- (100) TiVO4 surface in Cmmm, #65, film thickness 6.5 Å: AM05 near-Fermi-level density of states (DOS, window half-width ≈ 0.2 eV) 0.240 states/eV per atom, spin polarization near the Fermi level 94.97 %, maximum spin magnetic moment on a single atom 0.954 μ_B
- (001) orthorhombic PtGe surface, film thickness 9.1 Å: optB88-vdW near-Fermi-level density of states (DOS, window half-width ≈ 0.2 eV) 0.441 states/eV per atom
- SnHgSeTe in R3m, #160, free-standing 2D crystal, N = 2 layers: PBEsol+D3 near-Fermi-level density of states (DOS, window half-width ≈ 0.2 eV) 0.162 states/eV per atom
- (010) PdNiGe2 surface in Pmc21, #26, film thickness 6.0 Å: DFT (PBE) near-Fermi-level density of states (DOS, window half-width ≈ 0.2 eV) 0.537 states/eV per atom